Calculated properties

Crystal  Space group  Theory  Remark  Result  expt.
Lu2CrO6  P21/m  r2SCAN+U  -  bulk modulus B0 84 GPa  -
orthorhombic GeS  -  r2SCAN meta-GGA  -  bulk modulus B0 32 GPa  bulk modulus = 40.7 GPa (alpha-SnS type)
K4Bi2H  P42/mbc  r2SCAN meta-GGA  the magnetic order is undecided  net magnetic moment μ 0.14 μB per atom  -
CaTa2O6  Pnma  HSE06, of the electrons alone, at long wavelengths  -  index of refraction (n) 2.059; Δn 0.152  -